Simulation summary

α-cristobalite SiO2(101) with 4.9 single silanols per nm², reaction O-HfCl2(OH)* + H2O → O-HfCl(OH)2* + HCl (co-reactant's ligand exchange; following O-H* + HfCl4 → O-HfCl3* + HCl and then O-HfCl3* + H2O → O-HfCl2(OH)* + HCl; the grafted Hf is bonded to one O and one OH of the surface), 1.63 nm² cell by RPBE//r2SCAN+rVV10 (remark: not checked against measurements) → adsorption energy before reaction (negative if bound) -0.40 eV, reaction energy (from the separated reactants to the separated products) 0.30 eV, reaction energy (from the separated reactants to the adsorbed products, before desorption) 0.17 eV, desorption energy of the gaseous product 0.13 eV
monoclinic zirconium dioxide (P2_1/c), nitrogen-fluorine pair (N_O–F_O), charge 0, on the O site with 3 Zr at 2.05 to 2.16 Å and the O site with 4 Zr at 2.15 to 2.27 Å, atom: N with 4 Zr at 2.12 to 2.22 Å, 1 F at 2.55 Å and 3 O at 2.65 to 2.73 Å, part of the defect by PBEsol ΔSCF on r2SCAN geometries (remark: such values missed their lab check) → core-level N 1s binding-energy shift (relative to N on O's site at charge -1) 0.30 eV
hydrogen-covered Si(001) with a (2×1) reconstruction, reaction SnCl2(g) + H* → SnHCl2* (insertion in a surface bond) at a surface Ge atom next to Si, simulation cell of area 2.36 nm² by rev-vdW-DF2//r2SCAN+rVV10 (remark: not checked against measurements) → adsorption energy before reaction (negative if bound) -0.64 eV, reaction energy (from the separated reactants to the product) -0.49 eV
BCl3 adsorbed on Cu(111) by rev-vdW-DF2 (remark: this method missed its lab check on binding energies) → harmonic free energy of adsorption at 10 Pa (200 °C) 0.77 eV, harmonic free energy of adsorption at 10 Pa (300 °C) 1.00 eV, harmonic free energy of adsorption at 10 Pa (400 °C) 1.23 eV
gas-phase dissociative electron attachment e⁻ + SbMe2(NHMe) → SbMe2⁻ + NHMe by ωB97M-V//ωB97X-D3(BJ) (remark: not checked against measurements) → thermochemical threshold energy at 0 K 1.64 eV
elementary step NH2* + O* → NH* + OH* on Ru(10-15) by rev-vdW-DF2 → N-H distance in the transition state (breaking bond) 1.46 Å, H-O distance in the transition state (forming bond) 1.13 Å, magnitude of the transition state's imaginary frequency (rigid slab) 732 cm-1, net Bader charge on the adsorbate in the transition state -1.16 e, zero-point correction to the forward barrier -0.15 eV
Ti adatom on a freestanding GaS monolayer by dielectric-dependent range-separated hybrid r2SCAN (remark: the same atoms are lower as another defect; an unsure charge correction; such values missed their lab check) → transition level above valence band (-1/-2) 4.01 eV, transition level below conduction band (-1/-2) 0.29 eV, transition level relative to the vacuum level (-1/-2) -3.33 eV
non-crystalline TiO2 with 4.1 surface OH groups per square nanometer, reaction O-H* + Ru(EtCp)2 → O-Ru(EtCp)* + EtCpH (Ru(EtCp)2 = bis(ethylcyclopentadienyl)ruthenium) at a full inhibitor layer of ethanol (bound by EtOH + OH* → C2H5O* + H2O; 4.1 per nm²), less one molecule per cell,, cell footprint 1.46 nm², gas pressure set to 10 Pa by transition-state theory on optB88-vdW//r2SCAN+rVV10 (remark: not checked against measurements; an unconfirmed saddle; one patch of a glass that a learned potential made; with estimated vibrations) → Arrhenius activation energy of the reaction from the adsorbed state (250 °C) 2.08 eV, log10 of the rate constant of the reaction from the adsorbed state in s⁻¹ (250 °C) -7.3, log10 of the reverse rate constant in s⁻¹ (250 °C) 5.0, log10 of the reaction probability per collision (250 °C) -18.6